We ran HSE06 on r2SCAN+rVV10 geometries on a freestanding (010)-oriented monoclinic HfO2 (P21/c) thin film with a thickness of 6 cation layers (2×1 cell, bare) (remark: not checked against measurements) and found that its γ_surf (mean of both faces) is 1.43 J m⁻², its E_rel (reference: bulk monoclinic P21/c) is 390.9 meV per cation and its magnitude of the vacuum-level step across the film is 0.00 eV.

We ran HSE06 on r2SCAN+rVV10 geometries on a free-standing (011) film of 8 cation layers cut from polar orthorhombic (Pca21) ZrO2 (polar axis c, with 1 × (F⁻ added on the positive face and H⁺ added on the negative face) per 38 Å² cell) (remark: not checked against measurements) and found that its γ_surf (mean of both faces, relative to the crystal and free HF at 0 K) is 0.92 J m⁻², its energy with respect to the bulk monoclinic (P21/c) phase and isolated HF at 0 K is 333.6 meV per cation and its bulk energy of the parent phase with respect to monoclinic P21/c bulk is 62.7 meV per cation.

When a free-standing (210) film of 3 cation layers cut from antipolar orthorhombic (Pbca) Hf0.5Zr0.5O2 (indexed on a 10.0 × 5.2 × 5.1 Å cell, Hf and Zr in alternate planes, bare) is calculated with one-shot HSE06 on r2SCAN+rVV10 orbitals and geometries (remark: not checked against measurements; it may have no barrier to the lower form; only metastable), the γ_surf (mean of both faces) is 1.77 J m⁻² and the E_rel (reference: bulk monoclinic P21/c) is 1406.8 meV per cation.